DFT (r2SCAN) predicts that palladium boride (Pd₁₃B₂) [P-1] has a ratio of the second-largest to the largest principal plasma energy of 0.97, a flat-surface absorptance averaged over the solar spectrum of 33 %, a light transmittance τv of a layer of thickness 10 nm under daylight illumination of 27 %, a −Re(ε)/Im(ε) at a wavelength of 633 nm of 0.50, a power reflection coefficient at 633 nm of 63 % and a reflectance difference between polarizations at 633 nm of 4 points.
hybrid DFT (HSE06) gives Sc4TeS5 [C2/m] a calculated Eg (direct) of 0.52 eV.
DD-r2SCANH with spin-orbit coupling predicts that ordered Cd₀.₂Zn₀.₈O [P3m1] has a DD-r²SCANH Eg(min. direct) − Eg(fundamental) of 0.00 eV.
DFT (r2SCAN) predicts that ordered Hf₀.₈Zr₀.₂C [I4/m] has a formation energy of -1.07 eV atom⁻¹.